Crystal, Space group, Method, Volume per atom [Å³/atom]
Ni₃LiCs₄O₈, "Amm2, no. 38", DFT-r2SCAN, 22.0
CrFe₂Br₆, "Pnnm, no. 58", r2SCAN+U+rVV10, 25.0